Simulation summary

With r2SCAN meta-GGA, we obtain for Mg transport along the (10-11)/[1-210] symmetric tilt grain boundary in hexagonal close-packed Ru (remark: this method missed its lab check) an energy of the substitutional Mg above the most stable state of Mg there of 0.00 eV and an energy of the pair of substitutional Mg and a vacancy on Ru sites above the most stable state of Mg there of 1.53 eV.